First-principles data

Hf8NbTe7Se32 in C2/m by vdW-DF-cx -> theoretical density 6.67 g/cm^3, ΔE vs. competing phases 67 meV atom⁻¹
Cu2VO3(AsO4) in Cm by r2SCAN+U+rVV10 -> theoretical density 4.50 g/cm^3, ΔE vs. competing phases 21 meV atom⁻¹
Cs24Cr7O25(TeO3) in P1 by HSE -> theoretical density 4.76 g/cm^3, ΔE vs. competing phases 55 meV atom⁻¹
La3Ni in Pnma by r2SCAN+rVV10 -> theoretical density 6.71 g/cm^3, ΔE vs. competing phases 2 meV atom⁻¹, atomisation energy per atom 4.56 eV/atom, electronic density of states at the Fermi level N(EF) 0.92 per eV per atom
LiPbI3 in R-3 by r²SCAN -> theoretical density 5.19 g/cm^3, ΔE vs. competing phases 38 meV atom⁻¹, atomisation energy per atom 2.61 eV/atom
NaFe47Ge16 in I4/mmm by r²SCAN -> theoretical density 7.97 g/cm^3, ΔE vs. competing phases 42 meV atom⁻¹, atomisation energy per atom 4.45 eV/atom, electronic density of states at the Fermi level N(EF) 0.39 per eV per atom
In4GeAs2S in I-4 by r2SCAN+rVV10 -> theoretical density 5.33 g/cm^3, ΔE vs. competing phases 25 meV atom⁻¹, atomisation energy per atom 3.31 eV/atom
Sr2Ga2O5 in Ima2 by r2SCAN+rVV10 -> theoretical density 5.55 g/cm^3, ΔE vs. competing phases 14 meV atom⁻¹, atomisation energy per atom 5.32 eV/atom
Hf4TaOs5 in P4/mmm by r²SCAN -> theoretical density 18.24 g/cm^3, ΔE vs. competing phases 22 meV atom⁻¹, atomisation energy per atom 8.08 eV/atom, electronic density of states at the Fermi level N(EF) 0.28 per eV per atom
Ba3Si4P6 in P21/m by r²SCAN -> theoretical density 3.72 g/cm^3, ΔE vs. competing phases -1 meV atom⁻¹, atomisation energy per atom 4.29 eV/atom
BaCO2 in Imm2 by r²SCAN -> theoretical density 4.02 g/cm^3, atomisation energy per atom 5.65 eV/atom
half-Heusler MnCoSb in F-43m by r²SCAN -> theoretical density 7.83 g/cm^3, ΔE vs. competing phases 50 meV atom⁻¹, atomisation energy per atom 3.62 eV/atom, electronic density of states at the Fermi level N(EF) 0.68 per eV per atom
Ba2MgBr6 in P21/c by r2SCAN+rVV10 -> theoretical density 4.49 g/cm^3, ΔE vs. competing phases 7 meV atom⁻¹, atomisation energy per atom 3.95 eV/atom
NiRhAs in P4mm by r²SCAN -> theoretical density 9.62 g/cm^3, ΔE vs. competing phases 217 meV atom⁻¹, atomisation energy per atom 4.53 eV/atom, electronic density of states at the Fermi level N(EF) 0.28 per eV per atom [experimental value: NiRhAs (zaccariniite, P4/nmm): density 10.09 g/cm³]
Ba2AlGe2 in C2/m by r²SCAN -> theoretical density 4.37 g/cm^3, ΔE vs. competing phases 248 meV atom⁻¹, atomisation energy per atom 3.47 eV/atom, electronic density of states at the Fermi level N(EF) 0.34 per eV per atom
Sm16WZn7Sb32 in I-42m by r2SCAN+rVV10 -> theoretical density 7.67 g/cm^3
HfZr4N5 in R-3m by GGA-PBEsol -> theoretical density 8.69 g/cm^3, ΔE vs. competing phases 12 meV atom⁻¹, electronic density of states at the Fermi level N(EF) 0.37 per eV per atom
GaSe in P-6m2 by r2SCAN+rVV10 -> theoretical density 5.03 g/cm^3, ΔE vs. competing phases -90 meV atom⁻¹, atomisation energy per atom 3.54 eV/atom [experimental value: GaSe (phase not stated): density 5.03 g/cm³ (298 K)]
Ca5LaPd6 in Cmmm by r²SCAN -> theoretical density 6.11 g/cm^3, ΔE vs. competing phases 12 meV atom⁻¹, atomisation energy per atom 3.94 eV/atom, electronic density of states at the Fermi level N(EF) 0.27 per eV per atom
Ti2TaWB4 in Pmm2 by r²SCAN -> theoretical density 9.92 g/cm^3, ΔE vs. competing phases 9 meV atom⁻¹, atomisation energy per atom 7.13 eV/atom, electronic density of states at the Fermi level N(EF) 0.24 per eV per atom
double perovskite Sr2CrTaO6 by r²SCAN -> theoretical density 6.83 g/cm^3, ΔE vs. competing phases -63 meV atom⁻¹, atomisation energy per atom 6.36 eV/atom
beta-CsPbIBr2 by r2SCAN+rVV10 -> theoretical density 5.01 g/cm^3, ΔE vs. competing phases 21 meV atom⁻¹, atomisation energy per atom 3.03 eV/atom
Ti16Al48B in Fm-3m, nonmagnetic calculation by r²SCAN -> theoretical density 3.42 g/cm^3, electronic density of states at the Fermi level N(EF) 0.559 per eV per atom
ordered Hg0.5Zn0.5Te in P-4m2 by GGA-PBEsol -> theoretical density 6.97 g/cm^3, ΔE vs. competing phases 11 meV atom⁻¹
ScAsO3 in R3m by r2SCAN+rVV10 -> theoretical density 3.89 g/cm^3, ΔE vs. competing phases 44 meV atom⁻¹, atomisation energy per atom 5.74 eV/atom
Na2PtSe2 in Cmc21 by optB86b-vdW -> theoretical density 5.89 g/cm^3, ΔE vs. competing phases -25 meV atom⁻¹
La2Ni4CuGe3 in P4mm by r²SCAN -> theoretical density 7.73 g/cm^3, ΔE vs. competing phases 51 meV atom⁻¹, atomisation energy per atom 4.74 eV/atom, electronic density of states at the Fermi level N(EF) 0.75 per eV per atom
MnAl3 in P-1, nonmagnetic calculation by r²SCAN -> theoretical density 3.91 g/cm^3, atomisation energy per atom 3.56 eV/atom, electronic density of states at the Fermi level N(EF) 0.48 per eV per atom [experimental value: MnAl3 (phase not stated): density 3.896 g/cm³ (X-ray)]
Ta3C2 in R-3m by r²SCAN -> theoretical density 14.81 g/cm^3, ΔE vs. competing phases 3 meV atom⁻¹, atomisation energy per atom 8.53 eV/atom, electronic density of states at the Fermi level N(EF) 0.24 per eV per atom
ZrSn2F8 in P-1 by r2SCAN+rVV10 -> theoretical density 4.65 g/cm^3, ΔE vs. competing phases 40 meV atom⁻¹, atomisation energy per atom 4.97 eV/atom
Nb54O in P4/mmm, no spin by r²SCAN -> theoretical density 8.53 g/cm^3, atomisation energy per atom 6.45 eV/atom, electronic density of states at the Fermi level N(EF) 1.316 per eV per atom
Ba16Hf7GeO32 in P4/mmm by r²SCAN -> theoretical density 7.25 g/cm^3, ΔE vs. competing phases 21 meV atom⁻¹, atomisation energy per atom 6.38 eV/atom